zircon-type HfSiO₄, Si_{Hf}–Si_{Hf} pair, most stable configuration of each charge state
functional: HSEsol
remark: not checked against measurements
transition level ε(+1/0) measured from the VBM: 0.47 eV
dε(+1/0)/dP, referenced to the VBM: -130 meV/GPa
pressure derivative of the (+1/0) level depth below the conduction-band minimum: 153 meV/GPa

amorphous multicomponent oxide with In, Ga and Zn cations in a mole ratio of 2:1:3, O atom (bonded to 2 In and 1 Zn; 3.50 Å from the defect) at interstitial H (charge -1; as a hydroxyl; nearest metals Zn at 2.5 Å, Ga at 2.7 Å, Zn at 2.7 Å, In at 2.9 Å and In at 2.9 Å)
functional: r²SCAN
remark: such values missed their lab check; a learned potential made the glass; it may ionize in a larger cell; metals trap two of the electrons, and in HSE06 such forms are almost never as stable as charge +1; includes a lasting rearrangement of the glass
C_Q(¹⁷O): 4.57 MHz
quadrupole asymmetry parameter η: 0.32

diffusion of S along the fcc Au Σ5 (310)[001] symmetric tilt GB
functional: GGA-PBEsol
remark: the same calculation in r2SCAN missed its lab check
S–V pair migration energy along [001] (Au sites): 0.57 eV
diffusion barrier of the S interstitial or interstitialcy along [001]: 0.11 eV
diffusion barrier of the S interstitial or interstitialcy along [1-30]: 0.65 eV

bixbyite In2O3 (Ia-3), Te on O's site, net spin 0 μB at charge +6 and 1 μB at charge +5, in a metastable form at charge +6
functional: r²SCAN
remark: it has rearranged away from the named sites; a lower state was found; one charge is never the lowest (negative U); an unsure charge correction; one vibration describes it poorly; such values missed their lab check
Huang–Rhys factor S for relaxation in charge state +6 from the geometry of charge state +5: 46
effective phonon frequency ħΩ for charge state +6 in the +6/+5 configuration coordinate diagram: 27 meV
effective phonon frequency ħΩ for charge state +5 in the +6/+5 configuration coordinate diagram: 24 meV

amorphous In-Ga-Zn oxide (In:Ga:Zn = 1:4:1), O atom (bonded to 3 Ga; 3.94 Å from the defect) at interstitial H (charge -1; as a hydroxyl; nearest metals Ga at 2.3 Å, Ga at 2.4 Å, Ga at 2.6 Å, Ga at 2.7 Å and Ga at 2.8 Å)
functional: r²SCAN
remark: not checked against measurements; a learned potential made the glass; metals trap two of the electrons, and in HSE06 such forms are almost never as stable as charge +1; includes a lasting rearrangement of the glass; without the cell's charged background, about 0.2 eV higher per unit of positive charge; with the core hole its sign may differ
initial-state O 1s core-level shift (CLS) from the mean O binding energy in the defect-free film: -0.20 eV
initial-state O 1s core-level shift (CLS) from the same atom's binding energy in the pristine structure: 0.17 eV

quartz (SiO₂) (P3₂21), Sn_{Si}–Sn_{Si} pair, charge -1, spin 1/2, about C1 symmetry, nucleus: O with 1 Si at 1.59 Å and 1 Sn at 1.95 Å, 3.57 Å from the atom with the most spin
functional: r2SCAN on HSE06 geometries
remark: a lower, rearranged state exists; in a test radical the isotropic part was over 25% off the all-electron value
¹⁷O hyperfine coupling (Axx + Ayy + Azz)/3: -89.3 MHz
axial component of the ¹⁷O hyperfine tensor, (A∥ − A_iso)/2: -6.46 MHz

N₂H₄* → NH₂NH* + H* on Ru(0001) at a DMPD precoverage of 1.3 nm⁻², 1.59 nm² cell, dmpd: 2,4-dimethylpentadienyl
functional: rev-vdW-DF2
remark: not checked against measurements
energy change of the surface reaction, each species adsorbed on its own: -0.71 eV

alpha-Al₂O₃ (R-3c), point defect C_{O}, total spin moment of 1 μB in the -1 charge state and 0 μB in the -2 charge state, with a metastable structure in the -2 charge state
functional: r²SCAN
generalized coordinate change ΔQ, charge states -1/-2: 1.28 amu^½ Å
max. atomic displacement, -1/-2: 0.10 Å